Crystal  Space group  Case  Method  Formation enthalpy [eV atom⁻¹]  observed
orthorhombic Rb2CaFeF6  Immm  -  r²SCAN+U  -3.26  -
monoclinic B2O3  C2  -  r²SCAN  -2.50  B2O3 (phase not stated): formation enthalpy = -1273.5 kJ/mol (298.15 K)
tetragonal TiGeSi4O12  I-4  -  r²SCAN  -2.81  -
tetragonal Mn2Au2SnSb  P-4m2  -  r²SCAN  -0.25  -
trigonal Sr3Co3O8  P-3m1  -  r²SCAN+U  -1.97  -
trigonal Sb3C16F9  P3  -  r²SCAN+rVV10  -0.98  -
tetragonal Ba2LuO3Br  P4/nmm  -  r²SCAN  -3.19  -
orthorhombic Hg3OCl2  Imma  -  r²SCAN+rVV10  -0.55  -
monoclinic V3O7  C2  -  r²SCAN  -2.45  V3O7 (C2/c): formation enthalpy = -2327.9 kJ/mol (298 K)
ABW-type CsFeSiO4  -  -  r²SCAN  -2.39  -
Ti2SBr4  Cm  -  r²SCAN+rVV10  -1.46  -
α-ZrNI  Pmmn  -  r²SCANh  -1.68  -
orthorhombic HfOs2B2  Fddd  ISPIN = 1  r²SCAN  -0.34  -
rhombohedral SrHgTe2  R-3m  -  r²SCAN+rVV10  -0.90  -
tetragonal NaTa2O4Cl3  I4/mmm  -  r²SCAN+rVV10  -2.50  -
monoclinic NiCo3Fe2O8  C2/m  -  r²SCAN  -1.43  -
LiLuSi2N4  I-4  -  r²SCAN  -1.44  -
tetragonal SrLa2Pt3Bi4  I-42d  -  r²SCAN  -0.92  -
monoclinic Na2ZnCo2O5  P2_1/m  -  r²SCAN  -1.56  -
trigonal UPtAs  P3m1  -  r²SCAN  -1.01  -
monoclinic Li2Mn3B2O7  Cc  -  r²SCAN  -2.23  -
cubic Mg4SiN4  P-43m  -  r²SCAN  -0.44  -
triclinic Cs4K2Ni2O7  P-1  -  r²SCAN+rVV10  -1.30  -
tetragonal UNi2Ge2  I4/mmm  -  r²SCAN  -0.52  -